Computed values

4H-SiC (P63mc), Fe on Si's site, 4H polytype, hexagonal (h) Si site, charge +2, 2 unpaired electrons | HSE06 (remark: from a small supercell, whose images affect the defect strongly) | on-site force constant of Fe along the softest direction 18.7 eV/Å² | on-site IFC of Fe (intermediate axis) 19.1 eV/Å² | largest eigenvalue of the on-site force-constant matrix of Fe 19.1 eV/Å²